DFT results

r2SCAN run on dysprosium nickel borocarbide [I4/mmm] finished: unscreened plasma energy of free electrons = 4.74 eV, least unscreened plasma energy over polarisations = 4.33 eV, lowest plasmon = 16.22 eV, sunlight absorbed by an opaque piece = 45 %, daylight through a 10 nm film = 25 %, width of hyperbolic range = 0.00 eV
r2SCAN+rVV10 run on CeAs [Fm-3m] finished: unscreened plasma energy of free electrons = 1.72 eV, lowest plasmon = 10.85 eV, sunlight absorbed by an opaque piece = 65 %, daylight through a 10 nm film = 39 %, mean interband ε2 from 800 to 2500 nm = 5.6
r2SCAN run on La3Hf [I4/mmm] finished: unscreened plasma energy of free electrons = 4.09 eV, least unscreened plasma energy over polarisations = 4.03 eV, lowest plasmon = 10.66 eV, plasmonic quality −ε1/ε2 at 633 nm = 0.60, sunlight absorbed by an opaque piece = 27 %, daylight through a 10 nm film = 18 %
r2SCAN run on NbW2MoB4 [Amm2] finished: unscreened plasma energy of free electrons = 5.49 eV, least unscreened plasma energy over polarisations = 5.44 eV, plasmonic quality −ε1/ε2 at 633 nm = 0.27, sunlight absorbed by an opaque piece = 36 %, daylight through a 10 nm film = 25 %, width of hyperbolic range = 0.00 eV
r2SCAN run on BaNi2As4 [Fddd] finished: unscreened plasma energy of free electrons = 2.55 eV, least unscreened plasma energy over polarisations = 2.33 eV, lowest plasmon = 14.92 eV, sunlight absorbed by an opaque piece = 50 %, daylight through a 10 nm film = 31 %, width of hyperbolic range = 0.00 eV
r2SCAN run on Pd2GeSb [Pmc21] finished: unscreened plasma energy of free electrons = 5.72 eV, least unscreened plasma energy over polarisations = 4.79 eV, lowest plasmon = 16.08 eV, plasmonic quality −ε1/ε2 at 633 nm = 0.30, sunlight absorbed by an opaque piece = 36 %, daylight through a 10 nm film = 26 %
r2SCAN run on NiRuGa2 [Fm-3m] finished: unscreened plasma energy of free electrons = 5.12 eV, lowest plasmon = 19.91 eV, sunlight absorbed by an opaque piece = 45 %, daylight through a 10 nm film = 28 %, mean interband ε2 from 800 to 2500 nm = 25
r2SCAN run on Ca3Mg5Ag [P-62m] finished: unscreened plasma energy of free electrons = 5.27 eV, least unscreened plasma energy over polarisations = 5.12 eV, lowest plasmon = 9.85 eV, plasmonic quality −ε1/ε2 at 633 nm = 1.3, sunlight absorbed by an opaque piece = 20 %, daylight through a 10 nm film = 42 %
r2SCAN run on ScHf2Zr5 [I4/mmm] finished: unscreened plasma energy of free electrons = 5.10 eV, least unscreened plasma energy over polarisations = 5.00 eV, lowest plasmon = 8.07 eV, plasmonic quality −ε1/ε2 at 633 nm = 0.34, sunlight absorbed by an opaque piece = 37 %, daylight through a 10 nm film = 28 %
r2SCAN run on BaAg2Al [P63/mmc] finished: unscreened plasma energy of free electrons = 5.01 eV, least unscreened plasma energy over polarisations = 1.99 eV, lowest plasmon = 2.96 eV, width of clear window above plasmon = 0.00 eV, plasmonic quality −ε1/ε2 at 633 nm = 0.94, sunlight absorbed by an opaque piece = 36 %
r2SCAN run on Rh2CrGa [Fm-3m] finished: unscreened plasma energy of free electrons = 2.21 eV, lowest plasmon = 14.10 eV, plasmonic quality −ε1/ε2 at 633 nm = 0.05, sunlight absorbed by an opaque piece = 43 %, daylight through a 10 nm film = 18 %, mean interband ε2 from 800 to 2500 nm = 30
r2SCAN run on Ta6MnAl [Pm-3] finished: unscreened plasma energy of free electrons = 3.17 eV, lowest plasmon = 20.54 eV, plasmonic quality −ε1/ε2 at 633 nm = 0.23, sunlight absorbed by an opaque piece = 35 %, daylight through a 10 nm film = 16 %, mean interband ε2 from 800 to 2500 nm = 63
r2SCAN run on CaInGe [C2/m] finished: unscreened plasma energy of free electrons = 3.49 eV, least unscreened plasma energy over polarisations = 2.34 eV, lowest plasmon = 12.72 eV, sunlight absorbed by an opaque piece = 45 %, daylight through a 10 nm film = 19 %, width of hyperbolic range = 0.00 eV
r2SCAN run on SrZr3N4 [R-3m] finished: unscreened plasma energy of free electrons = 4.63 eV, least unscreened plasma energy over polarisations = 3.92 eV, lowest plasmon = 2.17 eV, width of clear window above plasmon = 0.31 eV, plasmonic quality −ε1/ε2 at 633 nm = 2.5, sunlight absorbed by an opaque piece = 39 %
r2SCAN run on Sc3AgAu2 [P4/mmm] finished: unscreened plasma energy of free electrons = 5.38 eV, least unscreened plasma energy over polarisations = 4.94 eV, lowest plasmon = 11.68 eV, plasmonic quality −ε1/ε2 at 633 nm = 0.53, sunlight absorbed by an opaque piece = 41 %, daylight through a 10 nm film = 59 %
r2SCAN run on Mg2Rh5B4 [Fmmm] finished: unscreened plasma energy of free electrons = 3.62 eV, least unscreened plasma energy over polarisations = 2.93 eV, lowest plasmon = 17.49 eV, plasmonic quality −ε1/ε2 at 633 nm = 0.00, sunlight absorbed by an opaque piece = 48 %, daylight through a 10 nm film = 30 %